First-principles data

amorphous In₂O₃–SnO₂–Ga₂O₃ (43.6 mol% In₂O₃, 49.6 mol% SnO₂, 6.8 mol% Ga₂O₃) by r2SCAN+rVV10 (remark: a learned potential made the glass) => mean Z*_Ga 3.00 e, mean Z*_In 3.31 e, mean Z*_O -2.11 e, mean Z*_Sn 4.01 e
amorphous (Al₂O₃)₀.₂₉₉(ZrO₂)₀.₃₉(SiO₂)₀.₁₉₅(HfO₂)₀.₁₁₇ by r2SCAN+rVV10 (remark: a learned potential made the glass) => mean Z*_Al 2.93 e, mean Z*_Hf 4.82 e, mean Z*_O -2.10 e, mean Z*_Si 3.39 e, mean Z*_Zr 4.76 e
amorphous Sn37Ga35In28 oxide by r2SCAN+rVV10 (remark: a learned potential made the glass) => mean Z*_Ga 3.01 e, mean Z*_In 3.33 e, mean Z*_O -2.06 e, mean Z*_Sn 4.04 e
amorphous Ge₁₁Se₈₁S₈ (at.%) by r2SCAN+rVV10 (remark: a learned potential made the glass) => mean Z*_Ge 2.34 e, mean Z*_S -0.81 e, mean Z*_Se -0.24 e
amorphous (La₂O₃)₀.₄₂₉(ZrO₂)₀.₅₇₁ by r2SCAN+rVV10 (remark: a learned potential made the glass) => mean Z*_La 4.19 e, mean Z*_O -2.63 e, mean Z*_Zr 4.92 e
amorphous Si₀.₈₈Ca₀.₁₂O₀.₇₃N₀.₇₆ by r2SCAN+rVV10 (remark: a learned potential made the glass) => mean Z*_Ca 2.41 e, mean Z*_N -2.21 e, mean Z*_O -1.88 e, mean Z*_Si 3.16 e
amorphous In₁₂Ge₁₇Te₇₁ (at.%) by r2SCAN+rVV10 (remark: a learned potential made the glass) => mean Z*_Ge 2.24 e, mean Z*_In 2.88 e, mean Z*_Te -1.03 e
amorphous SnO₂–ZnO (63 mol% SnO₂, 37 mol% ZnO) by r2SCAN+rVV10 (remark: a learned potential made the glass) => mean Z*_O -2.06 e, mean Z*_Sn 4.04 e, mean Z*_Zn 2.23 e